Calculated properties

Q: What does RPBE give for F at the coincidence interface of Cu(111) with N-terminated WC-type TaN(0001) (one solute atom per 0.66 nm², matched at 4:3 surface cells, rotated by 30°, TaN strained by -0.6% and -0.6%) (remark: not checked against measurements; an idealized interface, with no sites tried inside the TaN)?
A: The segregation energy at the most stable site, relative to a substitutional site in bulk Cu (negative = favorable segregation) is -0.69 eV.